DFT results

[DFT-PBE] In₂ZnS₄, 2D sheet (remark: doubtful): workfunction = 6.46 eV
[rev-vdW-DF2] MnSb (P63/mmc), (11-20) surface, 8.0 Å film: workfunction = 4.51 eV
[PW91] LuNi2B2C (I4/mmm), (100) surface, 6.9 Å film: workfunction = 4.32 eV
[DFT-PBEsol] tetragonal Ru₂YSi₂ (100) surface (I4/mmm), 4.1 Å film: workfunction = 4.43 eV
[DFT-r2SCAN] C, 2D sheet (remark: doubtful): workfunction = 4.28 eV
[r²SCAN+SOC] cubic Ga₃Ti (111) surface (Pm3̄m), 6.8 Å film: workfunction = 4.50 eV
[revPBE] Ti2VC2N (I4mm), (110) surface, 8.4 Å film: workfunction = 3.37 eV
[vdW-DF] hexagonal CuSc₂GeN₄ (112̄0) surface (P6̄m2), 8.5 Å film: workfunction = 3.76 eV
[DFT-PBE] delafossite InAgO₂ (101̄0) surface (R3̄m), 5.8 Å film: workfunction = 5.59 eV
[WC] monoclinic Al₆CuRu₂ (100) surface (C2/m), 8.4 Å film: workfunction = 3.69 eV
[WC] Mn2BiAs (P-6m2), (11-20) surface, 3.8 Å film: workfunction = 4.31 eV
[DFT-PBE] zinc-blende FeN (110) surface, 10.5 Å film: workfunction = 4.98 eV
[DFT-r2SCAN] hexagonal ordered TiSi₀.₅Ge₀.₅ (010) surface (P6̄m2), 5.2 Å film: workfunction = 3.89 eV
[DFT-PBE] NaTl-type LiZn (Fd-3m), (111) surface, 10.7 Å film: workfunction = 2.81 eV
[DFT-r2SCAN] tetragonal PtRuNb₂ (110) surface (P4/mmm), 6.0 Å film: workfunction = 4.62 eV
[DFT-r2SCAN] delta′-NbN (101̄0) surface (P6₃/mmc), 10.2 Å film: workfunction = 3.75 eV; vs measured: NbN (phase not stated): work function 3.92 eV
[DFT-PBEsol] trigonal AlWN₂ (112̄0) surface (P3m1), 7.4 Å film: workfunction = 3.68 eV
[MS2] rhombohedral PtPdSTe (R3m), 2D sheet, 3 layers (remark: doubtful): workfunction = 5.67 eV
[DFT-r2SCAN] RhIrO4 (Cmmm), (100) surface, 9.6 Å film: workfunction = 6.50 eV
[DFT-PBE] CoNiGeSi (P21), (100) surface, 4.6 Å film: workfunction = 4.69 eV
[DFT-PBE] hcp Au (0001) surface (P6₃/mmc), 17.0 Å film (remark: doubtful: the k-mesh, or the interpolation on it, may be too coarse): workfunction = 5.25 eV; vs measured: Au (phase not stated): work function 5.1 eV (measured in UHV)
[DFT-PBE] orthorhombic ZrGe₂ (001) surface (Cmcm), 3.8 Å film: workfunction = 4.04 eV
[optB86b-vdW] AlCo, slab cut parallel to the (001) plane, about 12 Å thick (on the ordered crystal's own axes): workfunction = 4.52 eV
[DFT-r2SCAN] tetragonal Ga₃Ir (100) surface (P4₂/mnm), 13.0 Å film: workfunction = 4.83 eV
[PBE+D3(BJ)] cubic CdO (001) surface (Fm3̄m), 11.8 Å film (remark: doubtful): workfunction = 4.88 eV
[DFT-PBE] D019 Mg₀.₂₅Cd₀.₇₅ (0001) surface (P6₃/mmc), 10.1 Å film: workfunction = 3.96 eV
[SCAN] orthorhombic B₃Sb₂As (100) surface (Imm2), 5.4 Å film: workfunction = 5.41 eV
[DFT-PBE] tetragonal CuNiCoMo (100) surface (I4̄m2), 5.4 Å film: workfunction = 4.65 eV
[optB88-vdW] Pb₃Si₂C₃, 2D sheet (remark: doubtful): workfunction = 4.30 eV
[DFT-PBEsol] tetragonal FeCrNb₂ (110) surface (P4/mmm), 8.6 Å film: workfunction = 4.52 eV
[DFT-PBE] tetragonal Fe₂LaP₂ (101) surface (I4/mmm), 10.7 Å film (remark: doubtful): workfunction = 4.54 eV
[DFT-PBE] tetragonal Cu₂Co (001) surface (I4/mmm), 11.0 Å film: workfunction = 4.47 eV